We ran LAK on r²SCAN geometries on an In atom (bonded to 5 O at 2.08 to 2.20 Å) in amorphous InGaZnO4 of low density (4.75 g/cm³) (defect-free, quenched sample 8) (remark: such values missed their lab check, which had only other elements; a learned potential made the glass; the sign means little, as η is near 1) and found that its quadrupole coupling constant C_Q of ¹¹⁵In is 124 MHz.